At the r²SCAN level, AuRhS2 [R-3m] (at 300 K) shows a phonon frequency below which 50% of the heat is carried of 75 1/cm and a phonon frequency below which 90% of the heat is carried of 171 1/cm. According to r²SCAN, Ti2O(PO4)2 [C2/m, No. 12] (at 300 K) has a phonon frequency below which 50% of the heat is carried of 85 1/cm and a phonon frequency below which 90% of the heat is carried of 258 1/cm. According to r²SCAN, TiRh3 [Pm-3m] (at 600 K) has a phonon frequency below which 50% of the heat is carried of 128 1/cm and a phonon frequency below which 90% of the heat is carried of 182 1/cm. According to r²SCAN, copper magnesium vanadium oxide (CuMg2V2O8) [P2_1/c, No. 14] (at 600 K) has a phonon frequency below which 50% of the heat is carried of 76 1/cm and a phonon frequency below which 90% of the heat is carried of 255 1/cm.